Within r2SCAN+rVV10, Bi2AsTe in R-3m is found to have an E_f of -0.04 eV atom⁻¹.